Formula & Symmetry & Method & Result \\
\hline
LiPF6 & R-3, no. 148 & PET-OMAD-S (machine-learned potential) & bulk modulus 18 GPa \\
B2 ZrRu & Pm-3m, no. 221 & GGA-PBEsol & density of states within about 0.2 eV of the Fermi level 0.298 states/eV per atom; Drude plasma energy (mean over directions) 4.926 eV; resistivity times mean free path, ρλ (mean over directions) 15.92 10⁻¹⁶ Ω m² \\